[PBE0-D3(BJ)//ωB97X-D3(BJ)] gas-phase dissociative ionization e⁻ + Ti(vinyl)(OMe)3 → Ti(vinyl)(OMe)2 + OCH3⁺ (rearranged) + 2 e⁻ (remark: not checked against measurements): thermodynamic threshold energy at 0 K = 11.47 eV
[CCSD(T)//ωB97X-D3(BJ)] dissociative ionization of gaseous Bi(SH)3 to Bi(SH)2⁺ + SH + 2e⁻ by electron impact (remark: not checked against measurements): thermodynamic threshold energy at 0 K = 9.55 eV
[B2GP-PLYP-D3(BJ)//ωB97X-D3(BJ)] gas-phase dissociative ionization e⁻ + HfH(NMe2) → HfH + NMe2⁺ + 2 e⁻ (remark: not checked against measurements; the spin-orbit correction may lower a closed shell slightly too much; a ground state's spin is unsure; the ion is taken intact, though it has a lower isomer): thermodynamic threshold energy at 0 K = 13.04 eV
[CCSD(T)//ωB97X-D3(BJ)] reaction TaClBr3(g) + e⁻ → TaBr3(g) + Cl⁻(g) (remark: not checked against measurements; a ground state's spin is unsure): thermodynamic threshold energy at 0 K = 0.91 eV
[B2GP-PLYP-D3(BJ)//ωB97X-D3(BJ)] the gas-phase dissociative ionization e⁻ + CI → C⁺ + I + 2 e⁻ (remark: not checked against measurements): thermodynamic threshold energy at 0 K = 13.91 eV
[B2GP-PLYP-D3(BJ)//ωB97X-D3(BJ)] gas-phase dissociative attachment (e + NbCl5(NH3) → NH3 + NbCl5⁻) (remark: not checked against measurements): thermodynamic threshold energy at 0 K = -1.97 eV
[ωB97M-V//ωB97X-D3(BJ)] gas-phase dissociative electron attachment e⁻ + CuCp(OH) → CuCp + OH⁻ (remark: not checked against measurements; the double hybrid and the other functionals disagree): thermodynamic threshold energy at 0 K = 1.12 eV
[B2GP-PLYP-D3(BJ)//ωB97X-D3(BJ)] reaction SeO2F(g) + e⁻ → SeOF(g) + O⁻(g) (remark: not checked against measurements): thermodynamic threshold energy at 0 K = 1.01 eV
[PBE0-D3(BJ)//ωB97X-D3(BJ)] the gas-phase ion-pair formation e⁻ + BCl2(OtBu) → BCl2⁻ + OtBu⁺ (rearranged) + e⁻ (remark: not checked against measurements): thermodynamic threshold energy at 0 K = 10.34 eV
[B2GP-PLYP-D3(BJ)//ωB97X-D3(BJ)] the gas-phase dissociative electron attachment e⁻ + SnCl2(NHMe2) → SnCl(NHMe2) + Cl⁻ (remark: not checked against measurements): thermodynamic threshold energy at 0 K = 0.64 eV
[CCSD(T)//ωB97X-D3(BJ)] electron-induced dipolar dissociation of gaseous IrF2 into F⁻ and IrF⁺ (remark: not checked against measurements): thermodynamic threshold energy at 0 K = 10.91 eV
[ωB97M-V//ωB97X-D3(BJ)] gas-phase dissociative electron attachment e⁻ + Mo(iPrCp)2H → Mo(iPrCp)H + iPrCp⁻ (remark: not checked against measurements; a ground state's spin is unsure): thermodynamic threshold energy at 0 K = 3.30 eV
[PBE0-D3(BJ)//ωB97X-D3(BJ)] gas-phase dissociative electron attachment e⁻ + TaCl4(dmp) → TaCl3(dmp)⁻ + Cl, dmp: 3-dimethylaminopropyl (remark: not checked against measurements): thermodynamic threshold energy at 0 K = 2.72 eV
[CCSD(T)//ωB97X-D3(BJ)] gas-phase ion-pair formation e⁻ + PtMe3 → PtMe2⁺ + CH3⁻ + e⁻ (remark: not checked against measurements): thermodynamic threshold energy at 0 K = 9.60 eV
[B2GP-PLYP-D3(BJ)//ωB97X-D3(BJ)] reaction OsO2Cl(g) + e⁻ → OsO2(g) + Cl⁻(g) (remark: not checked against measurements): thermodynamic threshold energy at 0 K = 0.69 eV
[r2SCAN-D4//ωB97X-D3(BJ)] reaction SbHF2(g) + e⁻ → SbF2(g) + H⁻(g) (remark: not checked against measurements): thermodynamic threshold energy at 0 K = 1.95 eV